{"compound": "ScAlGe", "space_group": "Cmcm", "system": "(010) surface, 19.6 Å film", "method": "r²SCAN", "density of states within about 0.2 eV of the Fermi level [states/eV per atom]": 0.308}
{"compound": "MgHf₄S₈", "space_group": "C2/m", "system": "neutral S vacancy defect (site 1 of 3), supercell size: 26 atoms, reference: pure elements", "method": "AM05", "remark": "doubtful: it includes the strain energy of another functional's geometry", "formation energy [eV]": 4.31}
{"compound": "Pd8Al", "space_group": "I4/mmm", "method": "LDA", "remark": "doubtful: it includes the strain energy of another functional's geometry", "formation energy [eV/atom]": -0.29}
{"compound": "Ta₄WC₅", "system": "(100) slab, approximately 14 Å thick, {211} in cubic notation", "method": "GGA-PBEsol", "lattice constant a [Å]": 3.125, "lattice constant b [Å]": 7.655, "mean distance to the nearest neighbour [Å]": 2.120, "height between the outermost atoms [Å]": 12.30}